Calculated properties

[r2SCAN+rVV10] BMgO3Rb (space group P63/mmc): calculated band gap = 4.99 eV
[r2SCAN meta-GGA] ordered Ge0.5Si0.5O2 (space group Pmn21), +4.5% shear strain between [001] and [100]: directional harmonic mean hole mass ⟨1/mh*⟩⁻¹ = 1.289 m_e, E_strain = 10.49 meV/atom, σ_shear = 8.732 GPa
[DFT (PBEsol)] Sr2ZrTiO6 (space group P4mm), at 2 GPa: volume = 12.9 Å³ per atom
[TPSS] ordered Sn0.5Ge0.5S (space group R-3m): calculated band gap = 0.00 eV